1. CF2CCHC(CF2)O(a) → CFCCHC(CF2)O(a) + F(a) on the Al-terminated (001) face of θ-CuAl2: harmonic transition-state theory on rev-vdW-DF2 (remark: this method missed its lab check on barriers) log10 of the forward rate constant in s⁻¹ (200 °C) 11.1, log10 of the forward rate constant in s⁻¹ (300 °C) 11.4, log10 of the forward rate constant in s⁻¹ (400 °C) 11.5, log10 of the backward rate constant in s⁻¹ (300 °C, per site at unit coverages) -6.1
2. Pt (platinum) (space group Fm-3m), self-supporting film (orientation (100), thickness 1.76 nm), thickness 9 ML, temperature 300 K, current direction [011], resolved by atomic-sphere weights: PBEsol share of the ballistic conductance (layer 1 from the top) 10.4 %, share of the ballistic conductance (layer 2 from the top) 11.3 %, share of the ballistic conductance (layer 3 from the top) 11.7 %, share of the ballistic conductance (layer 4 from the top) 11.0 %, share of the ballistic conductance (layer 5 from the top) 11.3 %
3. gaseous NbF5(OMe2): PBE0-D3(BJ) dipole moment 4.71 D, HOMO energy -9.37 eV, calculated HOMO-LUMO gap 6.84 eV, zero-point energy 246.6 kJ/mol, standard entropy at 298 K 458 J/(mol K), harmonic wavenumber of the strongest infrared band 679 cm-1
4. gaseous SiF2(NiPr2)⁺, cation of: (diisopropylamido)difluorosilicon: ωB97M-V//ωB97X-D3(BJ) ground-state spin multiplicity 1
5. gas-phase ion-pair formation e⁻ + nPrNH2 → CH3CH2CH2NH⁺ (rearranged) + H⁻ + e⁻, parent molecule: propylamine: CCSD(T)//ωB97X-D3(BJ) (remark: not checked against measurements) thermochemical threshold energy at 0 K 8.73 eV
6. clean tungsten (110) surface, MoCl5 adsorbed on a full inhibitor layer of benzaldehyde (bound by benzaldehyde → C7H5O* + ½ H2; 2.0 per nm²), surface cell area 1.48 nm²: transition-state theory on optB88-vdW//r2SCAN+rVV10 (remark: not checked against measurements; with estimated vibrations) Arrhenius activation energy of molecular desorption (400 °C) 1.84 eV, log10 of the rate constant of molecular desorption in s⁻¹ (250 °C) 1.0, log10 of the rate constant of molecular desorption in s⁻¹ (400 °C) 4.9, log10 of the rate constant of molecular desorption in s⁻¹ (550 °C) 7.4
7. one tantalum atom incorporated on the silicon sublattice in the outermost plane of the silicon-terminated (111) face of CoSi2, Ta displaced from the lattice site after relaxation: BEEF-vdW on rescaled rev-vdW-DF2 geometries (remark: the same calculation in rev-vdW-DF2 missed its lab check on pure metals; the thin clean slab is slightly more stable with its upper planes slid) substitution energy (Ta taken from solid Ta, Si returned to solid Si) 0.70 eV, segregation energy (from the like site 6.1 Å deep, negative if this site is favored) 0.13 eV
8. gaseous SiCl2(NH3), name: amminedichlorosilicon: binary-encounter-Bethe (BEB) theory on Hartree-Fock orbitals with an ωB97M-V threshold (remark: not checked against measurements) electron-impact ionization rate coefficient (Maxwellian electrons, kT = 2 eV) 5.5e-16 m³/s, electron-impact ionization rate coefficient (Maxwellian electrons, kT = 3 eV) 3.7e-15 m³/s, electron-impact ionization rate coefficient (Maxwellian electrons, kT = 5 eV) 2.1e-14 m³/s, electron-impact ionization rate coefficient (Maxwellian electrons, kT = 10 eV) 1e-13 m³/s
9. HCO* dissociation to CH* + O* on C/Rh(111) with 4.0 C atoms/nm², supercell area of 1.01 nm²: rev-vdW-DF2 (remark: the layer rearranges into a higher form than its reference, and a lower one may exist) C-O distance in the transition state (breaking bond) 1.86 Å, magnitude of the transition state's imaginary frequency (rigid slab) 505 cm-1, net Bader charge on the adsorbate in the transition state -0.71 e, zero-point correction to the forward barrier -0.06 eV
10. CH2NH2* dissociation to CH2NH* + H* over Si-terminated HfSi(210) (lattice constants b < c < a): r2SCAN+rVV10//rev-vdW-DF2 (remark: not checked against measurements) reaction energy (each species adsorbed separately) -0.19 eV
11. H/Si(001)-(2×1), H-covered everywhere but the reaction site, reaction SiH4(g) → SiH3* + H* (dissociative adsorption) at the two atoms of one dimer (bare Si and bare Si), 2.36 nm² supercell: transition-state theory on HSE06-D3(BJ)//r2SCAN+rVV10 with a ωB97M-V cluster correction (remark: r2SCAN+rVV10 missed its lab check on barriers) log10 of the rate constant of crossing the barrier in s⁻¹ (from the adsorbed state, 800 °C) 10.4
12. molybdenum (110) surface, bare before adsorption, with 1.2 × 10¹⁴ Br atoms/cm² adsorbed, reaction 1/2 Br2(g) → Br(surface), 0.84 nm² supercell: r2SCAN+rVV10 (remark: this method missed its lab check) mean reaction energy (from zero up to this coverage) -3.08 eV